Q: What does SevenNet-0 (machine-learned potential) give for TaNb2C3 (space group C2/m, monoclinic) (C2/m order with 50% unlike pairs)?
A: The E − E(C2/m order, 44% unlike pairs) is 0.423 meV/atom.

Task: estimate the BLYP result for Zr2TiN3 (space group C2/m, monoclinic) (remark: doubtful: it includes the strain energy of another functional's geometry).
Answer: E − E(C2/m order, 44% unlike pairs) -3.185 meV/atom

Q: What does PET-OMat-S (machine-learned potential) give for BaNi2GeAs (space group Cm, monoclinic)?
A: The E − E(C2/m order, 44% unlike pairs) is -3.168 meV/atom.